DFT results

With r²SCAN, we obtain for the (010) surface of Sc6ZnAl5 [Cmmm] (21.2 Å film) a density of states within about 0.2 eV of the Fermi level of 0.467 states/eV per atom.
Calculations on a (110)-oriented surface of SnRa2 [Fm-3m] (9.0 Å thick layer) with r²SCAN+SOC (remark: doubtful) yield a density of states within about 0.2 eV of the Fermi level of 0.535 states/eV per atom.